DFT results

## CoLaC2 (Amm2), (110) surface, 11.8 Å thin film
r2SCAN results
CBM depth below vacuum: 2.81 eV

## Sn4Co (Ccce), (110) surface, 10.9 Å thin film
HSE06 results
calculated VBM–CBM gap: 0.00 eV

## W2Ir3Co3 (P-6m2), neutral W vacancy (site 1 of 2), 24-atom cell
PBEsol results
mean density of states in a window of roughly ±0.4 eV centred on E_F: 0.986 states/eV per atom
spin polarization near the Fermi level: -1.77 %
total magnetization of the cell: 1.69 μB
maximum spin magnetic moment on a single atom: 0.221 μB

## AlGaSb2 (C222)
PBEsol results
formation energy from the elements: 0.03 eV per atom